First-principles data

m-ZrO2(-111) fluorinated to 18.0 F per nm², ligand transfer F* + SiCl4 → Cl* + SiFCl3, which hands Cl to a top Zr atom (originally bonded to 5 F and 3 O), 1.33 nm² supercell; r2SCAN+rVV10 (remark: the starting site has a lower form; the surface is metastable, as it has a lower form); equilibrium length of the newly formed Cl-Zr bond in the optimized product structure: 2.36 Å